Calculated properties

| Crystal | System | Functional | Remark | Li 1s binding energy minus that of lithium substituting for gallium in charge state -2 [eV] |
|---|---|---|---|---|
| beta-Ga₂O₃ | S_{O}–Li_{Ga} complex, charge -2, on the O site with 3 Ga at 1.84 to 1.94 Å and the Ga site with 4 O at 1.84 to 1.87 Å, atom: Li with 3 O at 1.82 to 1.87 Å and 1 S at 2.27 Å, part of the defect | PBEsol ΔSCF on r²SCAN geometries | such values missed their lab check, which had only other elements | -0.76 |